Computed values

When Zn₃Ni₂Hf₂ (C2/m) is calculated with DFT (r2SCAN), the calculated electronic band gap is 0.00 eV.